DFT results

HfSiC2 (Pmm2); rev-vdW-DF2; V/N 12.4 Å³/atom
VAlO4 (I41/a); r²SCAN; computed band gap 2.19 eV
hexagonal La2O3, under biaxial strain of +1.5% in the (10-10) plane; PBEsol; direction-averaged hole mass mh (harmonic mean) 1.475 m0; energy difference ΔE with respect to the unstrained lattice 2.422 meV/atom; half-trace of the in-plane stress tensor (compression negative) 1.736 GPa
VHf3O8 (Immm); PBEsol; largest local magnetic moment (spin contribution) 0.981 Bohr magnetons